Computed values

Task: estimate the r²SCAN result for Zr2NbIn in P4/mmm.
Answer: mean Bader basin volume (Zr) 17.6 Å³, mean Bader basin volume (Nb) 23.3 Å³ and mean Bader basin volume (In) 25.8 Å³

Task: estimate the r²SCAN result for Sc<sub>5</sub>Pt<sub>9</sub>Ge<sub>7</sub> in P-6, hexagonal.
Answer: volume 17 Å³ per atom

Task: estimate the r²SCAN+rVV10 result for Ag<sub>2</sub>SiTe<sub>3</sub> in Imm2, orthorhombic.
Answer: absorption of a small sphere in water (400 to 700 nm) 6.6 μm²/μm³ and absorption of a small sphere in water (700 to 1350 nm) 3.8 μm²/μm³

Task: estimate the r²SCAN result for LaPdGa<sub>3</sub>Ge in I4mm, tetragonal.
Answer: electrons per atom (filled shells, Ge 4p) 2.7 and band centre from the Fermi level (filled shells, Ge 4p) -2.90 eV

Q: What does r²SCAN give for La<sub>3</sub>Mg<sub>3</sub>Ni<sub>2</sub> in C2/m, monoclinic?
A: The electrons per atom (filled shells, La 5d) is 2.7, the band centre from the Fermi level (filled shells, La 5d) is -1.54 eV, the electrons per atom (filled shells, La 4f) is 0.2, the band centre from the Fermi level (filled shells, La 4f) is -1.26 eV, the electrons per atom (filled shells, Ni 3d) is 8.9 and the band centre from the Fermi level (filled shells, Ni 3d) is -1.89 eV.

Q: What does r²SCAN give for TiGa<sub>2</sub> in Cmmm, orthorhombic?
A: The mean interband ε2 from 800 to 2500 nm is 33.

Q: What does r²SCAN give for Sc<sub>8</sub>HfZr<sub>2</sub> in C2/m, monoclinic?
A: The computed band gap is 0.0 eV.

Task: estimate the r²SCAN result for NiIr<sub>4</sub> in R-3m, rhombohedral.
Answer: interband ε2 (0.5 eV) 177, interband ε2 (0.75 eV) 98, interband ε2 (1 eV) 62, interband ε2 (1.25 eV) 45, interband ε2 (1.5 eV) 39 and interband ε2 (2 eV) 31

Task: estimate the r²SCAN+rVV10 result for BaSrIrSi in R3m, rhombohedral.
Answer: interband ε2 (0.5 eV) 53, interband ε2 (0.75 eV) 30, interband ε2 (1 eV) 18, interband ε2 (1.25 eV) 13, interband ε2 (1.5 eV) 9.2 and interband ε2 (2 eV) 12

Q: What does r²SCAN+U give for h-TmFeO<sub>3</sub> (remark: 4f levels left out)?
A: The computed least direct gap is 2.00 eV.

Q: What does r²SCAN give for 3R-CaSi<sub>2</sub>?
A: The nearest neighbours (Si–Si) is 2.41 Å and the nearest neighbours (Ca–Si) is 3.09 Å.

Task: estimate the r²SCAN result for LaCuP<sub>2</sub> in P4/nmm, tetragonal.
Answer: plasma frequency 4.95 eV, rms Fermi velocity 9.35 ×10⁵ m/s, resistivity times mean free path 20.8 ×10⁻¹⁶ Ω m², lowest plasma frequency 0.90 eV, highest plasma frequency 6.03 eV and resistivity times mean free path along best axis 14.1 ×10⁻¹⁶ Ω m²

Q: What does r²SCAN+U give for Sr2Mn3O8 in C2/m?
A: The electrons per atom (filled shells, Mn 3d) is 4.8, the band centre from the valence band top (filled shells, Mn 3d) is -3.82 eV, the electrons per atom (filled shells, O 2p) is 5.0 and the band centre from the valence band top (filled shells, O 2p) is -2.61 eV.

Q: What does r²SCAN give for RbGd(NH<sub>2</sub>)<sub>4</sub> in C2/c, monoclinic?
A: The distance to the next valence band of its spin is 0.01 eV.

Task: estimate the r²SCAN+rVV10 result for Rb2KGaSb2 in Ibam.
Answer: mean electron effective mass 0.60 electron masses

Q: What does r²SCAN+rVV10 give for RbOH·3H<sub>2</sub>O in P2<sub>1</sub>/c, monoclinic?
A: The distance to the next valence band is 0.00 eV.